Calculations on InAl2Sb2As (P3m1) with PBEsol yield an energy of formation of -0.15 eV per atom.
Calculations on trigonal Te (-0.5% biaxial strain in the (0001) plane) with PET-MAD-S 1.6 (machine-learned potential) yield a lowest optical phonon at the zone centre (negative if imaginary) of 84.64 cm⁻¹.
Calculations on In4GdMg8 (C2/m) with PBE+U yield a largest spin moment on one atom of 6.990 μB.
Calculations on Ca3Ga (Fm-3m) (at 6 GPa) with MACE-MPA-0 (machine-learned potential) yield a volume of 24.9 Å³ per atom.
With r2SCAN, we obtain for Ga4PAs3 (Amm2) (+3% biaxial strain in the (001) plane, other dimensions held) a hole mass (harmonic mean over directions) of 0.103 m_e, an energy relative to the unstrained cell of 20.27 meV/atom and a mean in-plane stress, positive in tension of 4.584 GPa.
With PBE, we obtain for NiMgSr (Pnma) a largest spin moment on one atom of 0.000 μB.
With BLYP, we obtain for a sheet of ReW2S6 a work function of 3.80 eV.
With GFN1-xTB (tight binding), we obtain for Ge7Si3 (R3m) a shear modulus (Hill average) of 37.25 GPa, a Young's modulus (Hill average) of 95.55 GPa, an elastic constant C11 of 128.0 GPa, an elastic constant C12 of 48.91 GPa, an elastic constant C13 of 43.28 GPa and an elastic constant C33 of 132.5 GPa.
Calculations on Ti3CaSr2O9 (Cmmm) (+2% uniaxial strain along [010], other dimensions held) with MACE-MPA-0 (machine-learned potential) yield an energy relative to the unstrained cell of 4.593 meV/atom and a uniaxial stress, positive in tension of 5.965 GPa.
With PBE, we obtain for TiZrPbSrO6 (Pmm2) (+3% uniaxial strain along [001], other dimensions held) a hole mass (harmonic mean over directions) of 0.599 m_e, an energy relative to the unstrained cell of 2.434 meV/atom and a uniaxial stress, positive in tension of 1.963 GPa.
With PBE, we obtain for Al2Cu (Fm-3m) (on the lattice of PtAl2) a density of states within about 0.2 eV of the Fermi level of 0.312 states/eV per atom and a mean Fermi velocity of 10.90 10⁵ m/s.
With PET-MAD-S 1.6 (machine-learned potential), we obtain for VW3CN3 (P3m1) a shear modulus (Hill average) of 163.1 GPa, a Young's modulus (Hill average) of 417.0 GPa, an elastic constant C11 of 525.5 GPa, an elastic constant C12 of 180.6 GPa, an elastic constant C13 of 188.3 GPa and an elastic constant C33 of 681.4 GPa.
Calculations on a sheet of PtSnS4 with rSCAN yield an electron affinity of 5.06 eV.
With MACE-MPA-0 (machine-learned potential), we obtain for MnVTa2 (P2/m) (-2% biaxial strain in the (001) plane) an energy relative to the unstrained cell of 12.63 meV/atom and a mean in-plane stress, positive in tension of -6.676 GPa.
With PBE, we obtain for B20 MnSi an energy of formation of -0.48 eV per atom. Experimentally, it has a formation enthalpy of -60 kJ/mol.
With r²SCANh, we obtain for cubic CaTiO3 (Pm-3m) (at 6 GPa) a theoretical band gap of 3.24 eV. When CaTiO3 (Pnma) is measured, the band gap is 3.4 eV (n-type).
With vdW-DF, we obtain for gamma-GaSe (R3m) (+1.6% biaxial strain in the (0001) plane) an energy relative to the unstrained cell of 3.729 meV/atom and a mean in-plane stress, positive in tension of 1.234 GPa.
Calculations on PbC3 (P-4m2) with PET-OMAD-S (machine-learned potential) yield a lowest optical phonon at the zone centre (negative if imaginary) of -34.67 cm⁻¹.
Calculations on ordered W0.5Mo0.5O3 (Pmn21) with r²SCAN+rVV10 yield a longest distance from O to its first shell of neighbours of 2.045 Å.
Calculations on AlGa5N2P4 (Cm) with MACE-MPA-0 (machine-learned potential) yield an energy of formation of -0.34 eV per atom.
With PBE, we obtain for Li8VO6 (R-3) (+2% biaxial strain in the (0001) plane) a volume of 8.5 Å³ per atom.
Calculations on VMoB2 (I41md) with PBEsol yield a theoretical band gap of 0.00 eV.
With PBEsol, we obtain for ordered Ta0.5Nb0.5P (Pmm2) (-3% biaxial strain in the (001) plane, other dimensions held) (remark: doubtful) a density of states within about 0.2 eV of the Fermi level of 0.105 states/eV per atom.
Calculations on PbCsI3 (Amm2) with AM05 (remark: doubtful: it includes the strain energy of another functional's geometry) yield an energy relative to the Pm-3m structure of -17.05 meV/atom.